Simulation summary

At the HSE06 + Boltzmann transport with a constant relaxation time level, OsO2 (P42/mnm) (r2SCAN structure) (remark: the same calculation in r2SCAN missed its lab check on Hall coefficients for a constant mean free path; a component's sign depends on the scattering that is assumed) shows an initial slope dρ_H/dB of the ordinary Hall resistivity for B ∥ a at 295 K (negative if electron-like) of 4.68 ×10⁻¹⁰ m³/C, a low-field ordinary Hall coefficient R_H at 295 K for B ∥ c of -2.62 ×10⁻¹⁰ m³/C and an ordinary ⟨R_H⟩ (295 K, B → 0, orientation average) of 2.25 ×10⁻¹⁰ m³/C.